Computed values

Q: What does PBEsol (partly with r2SCAN force constants) + T-matrix and Boltzmann transport give for a Mg atom occupying a B lattice site in BN (F-43m) (within the relaxation time approximation at 300 K, 1 × 10^20 defects per cm^3, each with charge +1 and 2 unpaired electrons, no scattering by free carriers) (remark: the same calculation in r2SCAN missed its lab check on dopants that give free carriers; the defect's scattering is probably a little low; leaves out scattering by the defect's spin or reorientation; rough, as its spin state depends on the k-points)?
A: The vibrational frequency below which modes carry 50% of the phonon heat flux is 6.4 THz and the MFP below which phonons contribute 50% of the lattice thermal conductivity is 220 nm.

Task: estimate the rev-vdW-DF2 result for the dissociation of adsorbed HCOO into adsorbed HCO and O on Rh(111) (remark: not checked against measurements).
Answer: ΔE_r (each adsorbed species calculated separately) 0.29 eV

Q: What does transition-state theory on rev-vdW-DF2//r2SCAN+rVV10 give for the reaction [C2H5O]* + HfCl4 → Cl* + [C2H5O]HfCl3 at a full inhibitor layer of ethanol (bound by EtOH → C2H5O* + ½ H2; 6.7 per nm²) on clean tungsten (110) surface (in-plane cell area 1.48 nm², pressure of the gas 10 Pa) (remark: not checked against measurements; a higher saddle may lie on the way; a lower path may exist; an unconfirmed saddle; the separated products may be too high; with estimated vibrations)?
A: The common logarithm of the net per-site reaction rate in s⁻¹ at 150 °C, competition from other reactions ignored is -20.6, the common logarithm of the net per-site reaction rate in s⁻¹ at 250 °C, competition from other reactions ignored is -16.9 and the common logarithm of the net per-site reaction rate in s⁻¹ at 350 °C, competition from other reactions ignored is -14.3.

Q: What does r2SCAN+rVV10//rev-vdW-DF2 give for the reaction Al(CH3CH(CH2)CH3)3Cl* + Cu* → Al(CH3CH(CH2)CH3)2Cl* + Cu(CH3CH(CH2)CH3)* on Al-terminated θ-CuAl2(001) (remark: the same calculation in rev-vdW-DF2 missed its lab check; the surface itself rearranges; the saddle is only one stage's, and another may be higher; DFT didn't follow the whole path; the saddle is mainly another motion than the bond's breaking)?
A: The activation barrier with respect to the separately adsorbed reactants is 0.48 eV.

Task: estimate the r²SCAN result for a Hf atom (bonded to 7 O at 1.98 to 2.62 Å; 3.5 Å into the amorphous HfO2 from the electrode's outer plane) in a stack of HfO₂ (amorphous) contacted on both sides by TaN(001) (remark: one small model of the interface).
Answer: net atomic charge of Hf from Bader analysis of the ground state 2.71 e and number of screening electrons drawn onto the core-hole atom in states within roughly 1 eV of the Fermi energy 0.60

Q: What does CCSD(T)//ωB97X-D3(BJ) give for the gas-phase ion-pair dissociation e⁻ + WOS → WO⁺ + S⁻ + e⁻ (remark: not checked against measurements; some of this molecule's thresholds have a large triples correction; a ground state's spin is unsure)?
A: The thermochemical threshold E_th(0 K) is 10.63 eV.

Task: estimate the RPBE//rev-vdW-DF2 result for the reaction AlH3(N(CH3)3)* → AlH3* + N(CH3)3* on Al/Ni-terminated NiAl(110) precovered with 3.7 (Cp) per nm² (supercell area of 1.64 nm²) (remark: only an estimate, as no saddle converged; the top lies below the separated reactants or products).
Answer: TS energy vs. gas-phase reactant 0.37 eV

Q: What does RPBE//rev-vdW-DF2 give for O-precovered Ru(0001) (3.9 O per nm²) with adsorbed CH (supercell area of 1.02 nm²) (remark: the same calculation in rev-vdW-DF2 missed its lab check on clean surfaces)?
A: The formation energy referenced to gas-phase CH₄ and H₂ is 1.36 eV and the shift in adsorption energy vs. the clean surface (positive if weaker) is 0.50 eV.